Computed values

PBEsol (partly with r2SCAN force constants) + T-matrix and Boltzmann transport gives Si on O's site in ZnInGaO4 [R3m] (ordered model, (1 Zn + 3 In)-coordinated O site, charge +4, Si relaxed off the site, like an interstitial beside a vacancy, no free-carrier scattering, 1e20 defects/cm³) (remark: the same calculation in r2SCAN missed its lab check on dopants that give free carriers; the real, disordered material conducts heat much less well; rough, as an atom is too loosely held to be harmonic) a mean rate of pure mass-difference scattering of phonons by defects at 0.5 THz of 0.00019 ns⁻¹, a mean rate of pure mass-difference scattering of phonons by defects at 1 THz of 0.0029 ns⁻¹, a mean rate of pure mass-difference scattering of phonons by defects at 1.5 THz of 0.013 ns⁻¹, a mean rate of pure mass-difference scattering of phonons by defects at 2 THz of 0.036 ns⁻¹, a mean rate of pure mass-difference scattering of phonons by defects at 3 THz of 0.19 ns⁻¹ and a mean rate of pure mass-difference scattering of phonons by defects at 4 THz of 0.49 ns⁻¹.